{"formula": "tetragonal CdGa2Al2SiSb6 (106)", "sg": "I-42d", "xc": "r2SCAN+rVV10", "γ_surf [J m-2]": 0.70}
{"formula": "tetragonal TaO2 (100)", "sg": "I41/a", "xc": "r²SCAN", "γ_surf [J m-2]": 1.24}
{"formula": "tetragonal VW4Ge2Si (100)", "sg": "I4/mcm", "xc": "r²SCAN", "γ_surf [J m-2]": 2.08}
{"formula": "orthorhombic KVO3 (010)", "sg": "Pbcm", "xc": "r²SCAN", "γ_surf [J m-2]": 0.33}
{"formula": "tetragonal MoGaAl (116)", "sg": "I41md", "xc": "r²SCAN", "γ_surf [J m-2]": 2.00}
{"formula": "Mg2SeS", "sg": "P-4m2", "case": "(201) surface", "xc": "r²SCAN", "γ_surf [J m-2]": 0.76}
{"formula": "monoclinic CsAgZrS3 (10-1)", "sg": "P21/m", "xc": "r²SCAN", "γ_surf [J m-2]": 0.27}
{"formula": "BaNb2WO6", "sg": "P-62m", "case": "(0001) surface", "xc": "r²SCAN", "remark": "may be polar", "γ_surf [J m-2]": 1.34}
{"formula": "trigonal LiCu3AlSbO6 (11-20)", "sg": "P312", "xc": "r²SCAN", "γ_surf [J m-2]": 1.07}
{"formula": "tetragonal Cu2NiAl (112)", "sg": "I4/mmm", "case": "no spin", "xc": "PBEsol", "γ_surf [J m-2]": 1.71}
{"formula": "Cu7HfTa7TcN16", "sg": "C2/m", "case": "(001) surface", "xc": "r²SCAN", "remark": "may be polar", "γ_surf [J m-2]": 1.39}
{"formula": "tetragonal Y7BiN7 (001)", "sg": "P4/mmm", "xc": "r²SCAN", "γ_surf [J m-2]": 0.19}
{"formula": "johannsenite (CaMnSi2O6)", "case": "(010) face", "xc": "r2SCAN+U", "γ_surf [J m-2]": 0.96}
{"formula": "hexagonal NdCo3Si2 (10-11)", "sg": "P6/mmm", "case": "no spin", "xc": "r²SCAN", "γ_surf [J m-2]": 2.04}
{"formula": "trigonal LaZr2N3 (10-11)", "sg": "P-3m1", "xc": "r²SCAN", "γ_surf [J m-2]": 1.58}
{"formula": "monoclinic ZnBe4Se5 (112)", "sg": "C2", "xc": "r2SCAN+rVV10", "γ_surf [J m-2]": 0.67}